Computed values

With r2SCAN, we obtain for zinc(II) carbonate in R-3c (same cell size and shape as CdCO3) an orientationally averaged effective hole mass (harmonic average) of 2.185 m0.
Calculations on rhombohedral barium titanium oxide (-3% axial strain in the [0001] direction) with PBEsol yield an orientationally averaged effective hole mass (harmonic average) of 1.180 m0, an energy difference ΔE with respect to the unstrained lattice of 9.798 meV atom⁻¹ and a longitudinal stress in uniaxial tension (+) or compression (−) of -8.247 GPa.
Calculations on ordered Sn0.375Si0.625 in P-43m with revPBE yield an orientationally averaged effective hole mass (harmonic average) of 0.157 m0.
Calculations on cubic BAs in F-43m with PBE+D4 yield an orientationally averaged effective hole mass (harmonic average) of 0.233 m0.
Calculations on magnesium germanium nitride in R-3m with PBE yield an orientationally averaged effective hole mass (harmonic average) of 0.704 m0, a Hill-averaged shear modulus G_H of 144.4 GPa, a VRH Young's modulus of 344.9 GPa, a single-crystal elastic constant C11 of 433.0 GPa and a single-crystal elastic constant C12 of 107.0 GPa.
With PBE, we obtain for magnesium monoxide in Fm-3m (+1.6% axial strain along [001] at fixed cross-section) an orientationally averaged effective hole mass (harmonic average) of 0.855 m0.
With rev-vdW-DF2, we obtain for the potassium lithium telluride KLiTe in P4/nmm (at 1 gigapascals) (remark: doubtful) an orientationally averaged effective hole mass (harmonic average) of 0.612 m0.
With r2SCAN+rVV10, we obtain for ordered ZnSe0.5Te0.5 in P-4m2 an orientationally averaged effective hole mass (harmonic average) of 0.248 m0.